| compound | space group | system | method | result |
|---|---|---|---|---|
| Zr3In2Si | P4/mmm, No. 123 | - | HSEsol | density of states within about 0.2 eV of the Fermi energy 0.456 states/eV per atom |
| NaMnSe2 | I-4m2 | - | vdW-DF-cx | density of states within about 0.2 eV of the Fermi energy 0.374 states/eV per atom; average band velocity magnitude at E_F 3.658 10⁵ m/s; spin polarisation of the electronic states near the Fermi level 100 %; largest atomic spin magnetic moment 3.746 μB |
| MgZr2C | R-3m, No. 166 | lattice fixed to that of MgTi2C | PBEsol+SOC | density of states within about 0.2 eV of the Fermi energy 0.359 states/eV per atom; average band velocity magnitude at E_F 3.446 10⁵ m/s |
| Au3Sn | Pmmn, No. 59 | - | LDA | density of states within about 0.2 eV of the Fermi energy 0.254 states/eV per atom |
| Ta3Ru2In3 | P-62m, No. 189 | - | HSE | density of states within about 0.2 eV of the Fermi energy 0.296 states/eV per atom |
| Sr2N2Cl | C2/c, No. 15 | - | GGA-PBEsol | density of states within about 0.2 eV of the Fermi energy 0.420 states/eV per atom; modulus of rigidity (Hill average) 25.11 GPa; isotropic Young's modulus in the Voigt–Reuss–Hill (VRH) scheme 64.21 GPa; Poisson's ratio (Hill) 0.279; v_L (polycrystal) 4.456 km s⁻¹; polycrystalline transverse sound velocity 2.469 km s⁻¹ |
| CaTi2Au3 | P4/mmm | - | GGA-PBEsol | density of states within about 0.2 eV of the Fermi energy 1.060 states/eV per atom; spin polarisation of the electronic states near the Fermi level 15.38 %; largest atomic spin magnetic moment 0.525 μB |
| BaPt3Ni2 | P6/mmm, No. 191 | - | LDA | density of states within about 0.2 eV of the Fermi energy 0.834 states/eV per atom |
| ZrMoPt4 | Pmmm, No. 47 | - | optB86b-vdW | density of states within about 0.2 eV of the Fermi energy 0.636 states/eV per atom |
| MgNi | P4/mmm | - | GGA-PBEsol | density of states within about 0.2 eV of the Fermi energy 0.397 states/eV per atom; average band velocity magnitude at E_F 5.662 10⁵ m/s |
| LaAuZn2Sn | Imm2, No. 44 | - | HSE | density of states within about 0.2 eV of the Fermi energy 0.304 states/eV per atom |
| L10 AuCu | P4/mmm, No. 123 | - | GGA-PBEsol | density of states within about 0.2 eV of the Fermi energy 0.280 states/eV per atom |
| Sr2Fe2OS2Br2 | I4/mmm, No. 139 | - | r2SCAN+rVV10 | density of states within about 0.2 eV of the Fermi energy 0.184 states/eV per atom; spin polarisation of the electronic states near the Fermi level -29.33 %; largest atomic spin magnetic moment 3.450 μB |
| MgYPt2 | P4/mmm, No. 123 | - | OFR2 | density of states within about 0.2 eV of the Fermi energy 0.338 states/eV per atom; average band velocity magnitude at E_F 6.690 10⁵ m/s |
| In4NAs3 | P3m1, No. 156 | lattice fixed to that of In4NP3 | GGA-PBEsol | density of states within about 0.2 eV of the Fermi energy 0.087 states/eV per atom |
| LaAu4ZnIn | I-4m2, No. 119 | - | LDA | density of states within about 0.2 eV of the Fermi energy 0.360 states/eV per atom |
| MnIn | P6/mmm, No. 191 | - | MS1 | density of states within about 0.2 eV of the Fermi energy 0.550 states/eV per atom; spin polarisation of the electronic states near the Fermi level -50.11 %; largest atomic spin magnetic moment 3.734 μB |
| CsN2 | I4/mmm, No. 139 | lattice fixed to that of CsO2 | WC | density of states within about 0.2 eV of the Fermi energy 0.619 states/eV per atom; average band velocity magnitude at E_F 3.998 10⁵ m/s; free-carrier plasma energy averaged over all directions 3.740 eV; bare in-plane plasma frequency ω_p,ab 3.346 eV; bare c-axis plasma frequency ω_p,c 4.425 eV; direction-averaged ρλ 15.85 10⁻¹⁶ Ω m² |
| Nb3Cu2 | I4/mmm, No. 139 | - | mBEEF | density of states within about 0.2 eV of the Fermi energy 0.590 states/eV per atom |
| PtAu3 | Pmm2, No. 25 | - | LDA | density of states within about 0.2 eV of the Fermi energy 0.423 states/eV per atom; average band velocity magnitude at E_F 7.570 10⁵ m/s |
| CuBiOTe | P4/nmm, No. 129 | uniaxial [100] strain of +0.75% | vdW-DF-cx | density of states within about 0.2 eV of the Fermi energy 0.111 states/eV per atom |
| Ni3Sn-type Ni3In | - | biaxially strained by +4.5% in the (11-20) plane | AM05 | density of states within about 0.2 eV of the Fermi energy 1.268 states/eV per atom; spin polarisation of the electronic states near the Fermi level -35.05 %; largest atomic spin magnetic moment 0.183 μB |
| Zr2NiSi2 | Immm, No. 71 | - | HSE | density of states within about 0.2 eV of the Fermi energy 0.468 states/eV per atom |
| Ir2Rh3Al5 | P4/mmm | - | rSCAN | density of states within about 0.2 eV of the Fermi energy 0.243 states/eV per atom |
| VNi | P21/m, No. 11 | uniaxially strained by +1.6% along [010], zero transverse strain | HSE | density of states within about 0.2 eV of the Fermi energy 0.810 states/eV per atom; average band velocity magnitude at E_F 3.613 10⁵ m/s; strain energy E_s 3.734 meV atom⁻¹; uniaxial tensile stress (negative in compression) 6.133 GPa |
| Ir3Ru | Pm-3m, No. 221 | - | r²SCAN | density of states within about 0.2 eV of the Fermi energy 0.895 states/eV per atom; free-carrier plasma energy averaged over all directions 10.12 eV; direction-averaged ρλ 3.998 10⁻¹⁶ Ω m² |
| Y2Ni2Te | P-6m2, No. 187 | biaxially strained by +2% in the (0001) plane | r²SCAN | density of states within about 0.2 eV of the Fermi energy 1.073 states/eV per atom; strain energy E_s 6.224 meV atom⁻¹; average in-plane stress (tensile positive) 2.347 GPa |
| V5W3 | Cmmm, No. 65 | - | WC | density of states within about 0.2 eV of the Fermi energy 1.131 states/eV per atom |
| Y2TaNbSi2 | P-4m2, No. 115 | - | r2SCAN+D3(BJ)-ATM | density of states within about 0.2 eV of the Fermi energy 0.954 states/eV per atom |
| TiTaNb6 | Amm2, No. 38 | - | SG4 | density of states within about 0.2 eV of the Fermi energy 1.517 states/eV per atom |
| Sn2Ge4SiC | Fmm2, No. 42 | uniaxial [001] strain of +1.6% | AM05 | density of states within about 0.2 eV of the Fermi energy 0.055 states/eV per atom; strain energy E_s 1.551 meV atom⁻¹; uniaxial tensile stress (negative in compression) 1.433 GPa |
| TaCoGe | P4/nmm, No. 129 | uniaxial [001] strain of +0.75% | r2SCAN+SOC | density of states within about 0.2 eV of the Fermi energy 0.367 states/eV per atom; strain energy E_s 0.762 meV atom⁻¹; uniaxial tensile stress (negative in compression) 2.248 GPa |